Calculated properties

DFT (r2SCAN) gives PtIn2 on InGaP2(110) a γ_int of 0.81 J/m².
DFT (r2SCAN) gives La3S4 on SiGe(001) a γ_int of 0.81 J/m².
DFT (r2SCAN) predicts that Mo2C on InAlP2(001) has a γ_int of 1.43 J/m².
DFT (r2SCAN) gives Hf5Ga3 on AlGaN2(000-1) a γ_int of -0.52 J/m².
DFT (r2SCAN) gives HfPd3 on Si(111) a γ_int of 0.80 J/m².
DFT (r2SCAN) gives Mo3Si on c-BN(110) a γ_int of 3.80 J/m².
DFT (r2SCAN) gives Na on InAs(110) a γ_int of -0.96 J/m².
DFT (r2SCAN) predicts that Hf2Si on Ge(001) has a γ_int of 0.82 J/m².